We ran r2SCAN on Mg₃BiSb [P3m1] and found that its electronic contribution to the dielectric constant from r2SCAN is 12.81.